DFT results

| formula | space group | system | functional | result | lab value |
|---|---|---|---|---|---|
| Cu2MgSiS4 | Pmn21 | (010) surface | r2SCAN meta-GGA | E_vac − E_VBM 5.3 eV | - |
| Zn₂Ti₃O₈ | P6₃mc, hexagonal | Gaᵢ defect | the study of a defect (r²SCAN, against HSE06's band edges, with one trapped carrier's self-interaction removed) | ΔHf of the defect at EF = E_VBM + Eg/2 in its most favorable growth limit -2.85 eV; interstitial formation energy at mid-gap (elemental reference) -3.30 eV | - |
| HfMoTc | Cmcm, orthorhombic | - | r2SCAN meta-GGA | bulk modulus K 218 GPa | - |
| Cu₂InBSe₄ | I4̄, tetragonal | - | HSE06 hybrid DFT | calculated Eg^dir 1.75 eV | - |
| CsBaI₃ | Pnma, orthorhombic | - | r²SCAN+rVV10 | D_calc 4.48 g cm⁻³; energy above the convex hull of competing phases 25 meV/atom; E_coh per atom 3.44 eV/atom | CsBaI3 (phase not stated): density 4.8 g/cm³ (single crystal, Eu-doped) |
| Bi₂CdS₄ | R3̄m, rhombohedral | - | HSE06+D3 | calculated band gap Eg 1.4 eV | - |
| Lu2TiO5 | Cmcm | start: r²SCAN | GW (G0W0 from r²SCAN) | calculated band gap Eg 5.3 eV | - |
| KTl₂CuO₂ | Pnnm, orthorhombic | - | optB88-vdW | cell volume per atom 23 Å³/atom | - |
| HfNiGe | Pnma | (112) surface, no spin | r2SCAN meta-GGA | surface energy per unit area 2.0 J/m^2 | - |
| Th2Al3Si4 | Cmce | - | r2SCAN meta-GGA | modulus of rigidity (G) 48 GPa; Young's modulus 123 GPa | - |
| GaGeS₃ | P3̄1m, trigonal | (101̄3) face | r²SCAN+rVV10 | surface energy per unit area 0.3 J/m^2 | - |
| BaAl₂Sb₂O₇ | R32, rhombohedral | - | r²SCAN+rVV10 | magnetic moment per atom 0.0 Bohr magnetons per atom | - |